Calculated properties

single C atom inserted into amorphous W64B20N16, avg. over cells, w/o ZPE
functional: PBEsol on rescaled r2SCAN geometries
remark: not checked against measurements; a cell of the glass isn't fully settled; the settled glass's own saddles weren't calculated, which makes the barrier unsure; an unconverged hop may be higher; a site's energy may be too low, if the glass itself settled; a most stable site has a host atom moved to another place, and a lower one may have been missed; for H in metallic glasses such barriers are mostly above the measured ones; a learned potential made the glass
diffusion activation energy ED: 2.81 eV